hybrid DFT (HSE06) run on zirconium-doped wurtzite AlN (18.8% of the cation sites) with 6.25% compensating cation vacancies, stress-free, one quasi-random Al36Zr9N48 cell finished: longitudinal sound speed along c at open circuit = 8.53 km/s